Calculated properties

VCdAgF6 in P-31c, no. 163; PBE+U; energy of formation -2.51 eV per atom